Formula; Case; Theory; Remark; Result
gaseous CH2SiMe3; name: trimethylsilylmethyl radical; ωB97M-V//ωB97X-D3(BJ); not checked against measurements; "vertical ionization energy 8.63 eV; adiabatic ionization energy (the cation is rearranged) 6.34 eV; vertical electron affinity 0.54 eV; anion vertical detachment energy 1.15 eV"
Ga on In's site with added H near the interface of amorphous HfO2 on amorphous In2O3; 3.1 Å into the amorphous In2O3 from interface 1; HISS; "one site in one model; not checked against measurements"; "binding energy (positive if bound) relative to a free H atom (charge +2 before and after) 3.55 eV; binding energy (positive if bound) relative to a free H atom (charge +1 before and after) 4.97 eV; binding energy (positive if bound) relative to a free H atom (Fermi level at the VBM of amorphous In2O3) 6.20 eV; binding energy (positive if bound) relative to a free H atom (Fermi level at mid-gap of amorphous In2O3) 4.72 eV; binding energy (positive if bound) relative to a free H atom (Fermi level at the CBM of amorphous In2O3) 3.42 eV"